Calculated properties

[DFT (LDA)] TaV3Te8 [No. 166], two-dimensional crystal, 1-layer slab: work function φ = 4.9 eV
[hybrid DFT (HSE06)] Ta4SnC2P, (11-20)-oriented slab, ≈8-Å-thick layer with the outermost Sn substituted by Al, indices in the ordered crystal's lattice basis: work function φ = 4.1 eV
[hybrid DFT (HSE06)] ZrTaIr6 [No. 123], neutral Ir antisite on the Zr site, 32-atom supercell, referenced to the pure elements (remark: doubtful: it includes the strain energy of another functional's geometry): energy of formation = 5.0 eV
[DFT (r2SCAN)] Ca2Ru3O8 [No. 12]: minimum interatomic distance = 1.940 Å
[DFT (PBEsol)] BPSe4 [No. 82]: heat of formation = -0.1 eV per atom
[r2SCAN+rVV10] PbI2 [P3m1]: unit cell dimension a = 4.560 Å, unit cell dimension c = 105.9 Å, ρ_calc = 6.019 g/cc, average nearest-neighbor distance = 3.236 Å, average interlayer spacing = 7.063 Å; vs experiment: PbI2 (hexagonal, layered, P-3m1): density 6.2 g/cm³
[DFT (r2SCAN)] YRuGa [P-6m2], neutral Y-on-Ga antisite, 36-atom cell: electronic density of states near the Fermi level (within about 0.4 eV) = 0.637 states/eV per atom
[DFT (r2SCAN)] ordered Mg0.4Cd0.6S0.2Te0.8 [No. 8], Al-for-Cd substitution (site 1 of 3), site fraction 1/9: unit cell dimension a = 14.91 Å, b lattice parameter = 4.493 Å, unit cell dimension c = 11.11 Å, ⟨dNN⟩ (dopant site, 4-fold coordination) = 2.570 Å, relative variation of the volume per atom = -0.191 %
[PBEsol+DMFT] Co8N [No. 225], O-for-N substitution, site fraction 1/4: maximum dynamically screened moment of a d shell in the paramagnetic state = 1.330 μB, largest instantaneous d-shell magnetic moment = 1.792 μB
[hybrid DFT (HSE06)] BaCrO4 (barium chromate) [No. 63], (001) face, slab thickness = 7.9 Å: computed Eg = 4.3 eV; vs experiment: bulk BaCrO4 (Pnma): band gap 2.63 eV
[r2SCAN+SOC] Fe2Te [P-3m1], sheet, 2 layers: computed Eg = 0.0 eV
[DFT (LDA)] ordered Sc0.375In0.125Al0.5N [No. 6], neutral Al-site vacancy (site 3 of 4), supercell of 48 atoms: net spin magnetization integrated over the cell = 3 μB, largest local spin magnetic moment μ_spin = 0.689 μB